First-principles data

compound, case, method, remark, C_Q(¹⁷O) [MHz], asymmetry η_Q of the quadrupole coupling tensor
amorphous In-Zn oxide (In:Zn = 1:3), "O atom (of a hydroxyl; neighbours Zn at 1.94 Å (which has 4 O), Zn at 2.07 Å (4 O), In at 2.38 Å (6 O); H at 0.973 Å; 0.97 Å from the defect) at interstitial H (charge -1; as a hydroxyl; nearest metals In at 2.4 Å, Zn at 2.5 Å, Zn at 2.6 Å, Zn at 2.8 Å and Zn at 2.9 Å)", HSE06 on r2SCAN geometries, "such values missed their lab check; a learned potential made the glass; it may ionize in a larger cell; metals trap two of the electrons, and in HSE06 such forms are almost never as stable as charge +1; includes a lasting rearrangement of the glass", -5.95, 0.45